DFT results

compound & space group & method & result \\
\hline
Ca$_{2}$MnPtO$_{6}$ & C2/m & r2SCAN+U & hole effective mass along b 1.7 mₑ; hole effective mass m$_{h}$* at 4° from [001] 2.5 mₑ; effective mass of holes at 4° to the bc-plane normal 5.8 mₑ \\
ScSnF$_{5}$ & C2/c & r2SCAN & hole effective mass at 20° from the c* axis 1.4 mₑ; effective hole mass along a direction 20° from the a axis 2.5 mₑ; hole effective mass along b 3.8 mₑ \\
SrCa$_{3}$Sn$_{4}$O$_{12}$ & Pm & r2SCAN & hole effective mass at 7° from [10−1] 2.6 mₑ; hole effective mass along b 3.7 mₑ; hole effective mass at 6° from [101] 5.2 mₑ \\
CsMg$_{4}$P$_{3}$ & P4/mmm & r2SCAN+rVV10 & effective hole mass parallel to the ab plane 1.9 mₑ; m*$_{h}$,∥c 0.91 mₑ \\